Simulation summary

According to r2SCAN, Sn4Ge4SeSTe6 (P-1) (+2.4% biaxial strain parallel to (001)) has a lattice constant a of 7.621 Å, a lattice parameter b of 8.749 Å, a lattice parameter c of 8.583 Å, a density of 5.851 g/cc, a mean NN distance of 2.895 Å and a shortest center-to-vertex distance in the S coordination polyhedron of 2.864 Å. At the r²SCAN+D3(BJ)-ATM level, Mg2Hf2SbAs (Cmcm) (+0.5% biaxial strain in the (001) plane) shows a DOS within ~0.4 eV of EF of 0.397 states/eV per atom, an E_strain of 0.717 meV atom⁻¹ and a direction-averaged in-plane stress σip (positive for tension) of 1.048 GPa. According to SevenNet-0+D3(BJ) (machine-learned potential), Cu2Al2SiGeSe8 (C2) has a volume per atom of 23 A^3/atom. According to r2SCAN, B3 beryllium telluride has a CBM effective mass of 0.36 m_0. At the optB86b-vdW level, Sr3SnS (Pm-3m) shows a G_VRH of 23.95 GPa, an isotropic Young's modulus in the Voigt–Reuss–Hill (VRH) scheme of 58.38 GPa, a C11 of 90.34 GPa, a C12 of 6.78 GPa, a C44 of 16.20 GPa and a ν_VRH of 0.219. At the MACE-MPA-0+D3(BJ) (machine-learned potential) level, Cs3ScBr6 (Fm-3m) shows an enthalpy of formation of -2.0 eV/atom. According to r²SCAN+rVV10, MnRhCoAl (F-43m) has a volume per atom of 12 A^3/atom. According to HSE06, Cd3MnTe4 (R3m) (antiferromagnetic order between adjacent (10-10) planes) (remark: doubtful: it includes the strain energy of another functional's geometry) has a total energy relative to the ferromagnetically initialized calculation of -14.90 meV per Mn atom. At the PBEsol level, ZnSiO3 (R32) shows a lowest zone-center optical phonon frequency (negative if imaginary) of 87.37 1/cm, a mean clamped-ion dielectric constant of 3.901, a zero-frequency electronic refractive index (directional average) of 1.975 and a Δn (ne − no) of -0.052. As measured, ZnSiO3 (amorphous) has a refractive index of 1.65 (at 589 nm). At the r2SCAN level, Sr3PtIn3Sn2 (P-62m) (-1% uniaxial strain along [0001]) shows a volume per atom of 28 A^3/atom. According to r2SCAN, Nb3Au2 (I4/mmm) (+1% biaxial strain parallel to (001)) has a DOS within ~0.2 eV of EF of 0.642 states/eV per atom, an E_strain of 2.939 meV atom⁻¹ and a direction-averaged in-plane stress σip (positive for tension) of 2.786 GPa. At the PBEsol level, PbGe3Te4 (R-3m) shows a theoretical minimum direct band gap of 0.393 eV. At the HSE06 level, Ga4BAs3Sb2 (Cm) shows a theoretical energy gap of 0.9 eV. At the r2SCAN level, InAs (P63/mmc) shows a DOS within ~0.2 eV of EF of 0.355 states/eV per atom and a ⟨vF⟩ of 7.056 10⁵ m/s. At the GLLB-SC level, GeH3Cl (Cmc21) (at 1 GPa) shows a CBM effective mass of 0.61 m_0. According to PET-OMat-S (machine-learned potential), CsRbCa2As2 (P4mm) has a C44 of 6.28 GPa, a ν_VRH of 0.277, a speed of sound (longitudinal, polycrystalline) of 3.175 km s⁻¹, a vt (polycrystal) of 1.765 km s⁻¹ and a Debye characteristic temperature from elastic data of 175.7 K.